DFT results

Compound, Space group, Theory, "e33,max [C/m²]", Piezoelectric charge coefficient d33 along the direction of its maximum [pC/N], Highest longitudinal piezoelectric g constant [mV m/N], Maximum shear piezoelectric coefficient [pC/N], Hydrostatic piezoelectric charge coefficient [pC/N], max. k_t² [%]
cubic NaSrSb, #216, r2SCAN, 0.23, 8.5, 99.7, 14.8, 0.0, 1.4